Calculations on Nb2Cr3C4 in R-3m (double counting: fixed, bands: pbesol, kelvin: 600) with PBEsol+DMFT at 600 K with a fixed double counting, paramagnetic yield a paramagnet's gap by DMFT of 0.0 eV, a paramagnet's largest lasting local moment along one axis by DMFT of 1.78 μB and a largest instantaneous local moment along one axis by DMFT of 2.47 μB. With DFT (r2SCAN), we obtain for cubic Ni2AlO4 in P4_332, #212 a shear modulus of 85 GPa and a Young's modulus of 227 GPa. Calculations on the (010) face of olivine-type LiMgPO4 with DFT (r2SCAN) yield a surface energy of 0.87 J/m2. Calculations on cubic Ba3SrTa2Mo2O12 in Pn-3m, #224 with DFT (r2SCAN) yield a volume of 13.6 Å³/atom. With r²SCAN+U, we obtain for orthorhombic V5O8 in Pbca, #61 a density of 4.94 g/cm³, an energy above competing phases of 39 meV/atom and a states at Fermi level of 0.05 per eV per atom. With DFT-PBEsol, we obtain for orthorhombic Co3B2 in Pnnm, #58 (remark: the magnetic order is undecided) a largest atomic moment of 0.85 μB, a magnetisation of 0.49 T, a size of the spin polarisation at Fermi level of 36 % and a lead of parallel spins over the best other order of 2 meV per magnetic atom. With DFT (r2SCAN), we obtain for LaVMnB6 in Imm2 a volume of 9.9 Å³/atom. With DFT (r2SCAN), we obtain for orthorhombic Ag4GaVO6 in Pmn2_1, #31 a density of 6.19 g/cm³. Calculations on tetragonal Ti8Co2CuC8 in I4/mmm, #139 with DFT (r2SCAN) yield a density of 5.51 g/cm³, an energy above competing phases of 67 meV/atom, a cohesive energy of 6.64 eV/atom and a states at Fermi level of 0.14 per eV per atom. With DFT (r2SCAN), we obtain for the (101) face of orthorhombic LiSn2N3 in Cmc2_1, #36 (remark: may be polar) a surface energy of 1.74 J/m2. With DFT (r2SCAN), we obtain for orthorhombic Ni3Cu3Te in Amm2, #38 (remark: the magnetic order is undecided) a magnetic moment of 0.00 μB/atom. Calculations on hexagonal Cu6In in P6_3/m, #176 with DFT (r2SCAN) yield a magnetic moment of 0.00 μB/atom.